vdW-DF-C09 predicts that TaPt2Pd (space group Pmmn, #59) (+0.8% (001) biaxial strain) has a density of states within about 0.2 eV of the Fermi level of 0.445 states/eV per atom.
r²SCAN+rVV10 gives CdSn2O2Cl2 (space group C2/m) a volume of 21.1 Å³ per atom.
LDA gives HfZr2Pt4As4 (space group Pm, #6) a calculated band gap of 0.00 eV.
GW (G₀W₀@r²SCAN) predicts that Hg3Zn4Te7 (space group R3m) (R3m order with 43% unlike pairs) has a calculated smallest direct gap of 0.965 eV.
PBEsol+DMFT gives NbV2P (space group Cmcm, #63) a largest lasting moment of a d shell in the paramagnet of 0.151 μB, a largest instantaneous moment of a d shell of 1.839 μB and a mass enhancement of the quasiparticles of 1.220.
r²SCAN+rVV10 predicts that Rb (rubidium) (space group Im-3m, #229) has a bulk modulus of 3 GPa. Experiment gives it a bulk modulus of 2.5 GPa (bcc).
PET-OMAD-S (machine-learned potential) gives Sc6TeSe (space group Amm2, #38) (+1% (001) biaxial strain) an energy relative to the unstrained cell of 1.695 meV/atom and a mean in-plane stress, positive in tension of 1.238 GPa.
PET-OMat-S (machine-learned potential) predicts that Co2BiSbO6 (space group R-3) has a volume of 13.6 Å³ per atom.